DFT results

Compound, System, Functional, Mean bond length from Ce to the ligand's carbonyl O [Å], Mean bond length from Ce to water [Å], Number of hydrogen bonds donated to the outer waters, Number of hydrogen bonds accepted from the outer waters
Ce(C5H7O2)(H2O)6²⁺ (aq), "dodecahedral, doublet, ligand bound by 2 carbonyl O; ligand, in any protonation state: acetylacetonate", B3LYP-D4/C-PCM with 12 explicit outer waters, 2.452, 2.604, 11, 5